compound, space group, theory, E_surf [J/m²]
tetragonal Cu₆TaO₈ (112) surface, "I422, No. 97", r2SCAN, 0.5